Calculated properties

| Formula | Symmetry | Theory | r2SCAN-based critical temperature within the isotropic Migdal–Eliashberg formalism [K] |
|---|---|---|---|
| Pd3Bi5Te | P3m1 | isotropic Eliashberg theory in r2SCAN | 0.4 |
| TiNb6Al | R-3m | isotropic Eliashberg theory in r2SCAN | 10.9 |
| Li3MgSi4 | C2 | isotropic Eliashberg theory in r2SCAN | 3.9 |
| Na2Ta3S6 | R32 | isotropic Eliashberg theory in r2SCAN | 0.8 |
| V6SiAs | F4132 | isotropic Eliashberg theory in r2SCAN | 16.3 |
| SrGaSn | P-6m2 | isotropic Eliashberg theory in r2SCAN | 0.4 |